* Pd₃V [Pm3̄m]: PBE (remark: not the ground state) lowest q = 0 optical phonon frequency ν_opt (minus sign if imaginary) 131.5 1/cm
* V₂NbTaO₁₀ [Amm2], (001) in-plane biaxial strain of +3%, no out-of-plane cell relaxation: LDA+U calculated band gap 1.68 eV